* Si(100)-(2×1) passivated with one F per dimer atom (two per dimer), etch step (*Si)2(*SiF)Si• + IF5(g) → (*Si)2(*SiF)SiF + IF4(g) (the dangling bond taking F from IF5), 1.18 nm^2 surface supercell: rev-vdW-DF2//r2SCAN+rVV10 (remark: not checked against measurements) adsorption energy before reaction (negative if bound) -0.46 eV, reaction energy (from the separated reactants to the separated products) -1.87 eV, reaction energy (from the separated reactants to the adsorbed products, before desorption) -1.97 eV, desorption energy of the gaseous product 0.10 eV
* (101)-oriented α-cristobalite SiO2 with 4.9 single surface silanol groups per square nanometer, etch step (*O)GeF3 + HCl(g) → *OH + GeClF3(g) (HCl breaking the last Ge-O back bond; once the site has reacted with 2 HF; Ge in place of the reacting Si atom; the site also has a dative bond to *OH), supercell cross-section 1.63 nm²: HSE06-D3(BJ)//r2SCAN+rVV10 with a CCSD(T) cluster correction (remark: not checked against measurements) adsorption energy before reaction (negative if bound) -0.39 eV, reaction energy (from the separated reactants to the separated products) 0.00 eV, reaction energy (from the separated reactants to the adsorbed products, before desorption) -0.50 eV
* MgF2(110) facet, ligand transfer F* + Hacac → acac* + HF, which hands acac to a top Mg atom (originally bonded to 5 F), 1.58 nm^2 surface supercell: HSE06-D3(BJ)//r2SCAN+rVV10 (remark: not checked against measurements) adsorption energy before reaction (negative if bound) -1.81 eV, reaction energy (from the separated reactants to the adsorbed products, before desorption) 0.09 eV, reaction energy (from the separated reactants to the separated products, in the surface's lowest form found) -0.45 eV
* amorphous InGaZnO4 with 6.9 OH per nm², reaction O-H* + ZnEt2 → O-ZnEt* + C2H6 (first ligand exchange), 1.16 nm² cell: ωB97M-V//r2SCAN+rVV10 (remark: not checked against measurements; one patch of a glass that a learned potential made) adsorption energy before reaction (negative if bound) -1.27 eV, reaction energy (from the separated reactants to the separated products) -1.44 eV, reaction energy (from the separated reactants to the separated products, at the best site found) -1.68 eV, reaction energy (from the separated reactants to the adsorbed products, before desorption) -1.81 eV, desorption energy of the gaseous product 0.38 eV